formula	symmetry	case	functional	result
trigonal ordered InP0.25As0.5Sb0.25	P3m1	-	PBEsol	modulus of rigidity (Hill average) 23.81 GPa; Young's modulus (Voigt–Reuss–Hill average) 62.17 GPa; C11 86.35 GPa; C12 41.00 GPa; C13 30.14 GPa; C33 105.0 GPa
Li2TaNbO6	R3	at 6 GPa	PBEsol	mean atomic volume 10.1 Å³/atom